Computed values

When a tantalum dopant on a zinc site in tetragonal ZnMgSe2 (space group #115) (ordered alloy) is calculated with HSE06 hybrid DFT, the distance from the Ta atom to its nearest neighbour, Se (charge +3) is 2.41 Å, the displacement of the Ta atom from the lattice site (charge +3) is 0.01 Å, the distance from the Ta atom to its nearest neighbour, Se (charge +1) is 2.53 Å, the displacement of the Ta atom from the lattice site (charge +1) is 0.00 Å, the distance from the Ta atom to its nearest neighbour, Se (charge 0) is 2.50 Å and the displacement of the Ta atom from the lattice site (charge 0) is 0.41 Å.